First-principles data

In₅Ga₂As₇ (space group R3m) / DFT-r2SCAN / atomic volume: 26.9 Å³ per atom